Calculated properties

We ran r2SCAN (VASP) on Bi on As's site at the antiphase boundary on (110) in GaAs [F-43m] (after sliding sideways from the ideal structure, charge 0) and found that its Bader charge of Bi (on the site nearest the fault plane) is -0.1 e, its shortest Bi-Ga distance (on the site nearest the fault plane) is 2.665 Å, its displacement of Bi off its site (on the site nearest the fault plane) is 0.06 Å, its Bader charge of Bi (far from the fault) is -0.3 e, its shortest Bi-Ga distance (far from the fault) is 2.635 Å and its displacement of Bi off its site (far from the fault) is 0.01 Å.

When F diffusion in bulk fcc Al is calculated with GGA-PBEsol (remark: the same calculation in r2SCAN missed its lab check), the energy of the substitutional F above the most stable state of F there is 0.00 eV, the energy of the pair of substitutional F and a vacancy on Al sites above the most stable state of F there is 0.21 eV and the energy of the interstitial F above the most stable state of F there is 0.15 eV.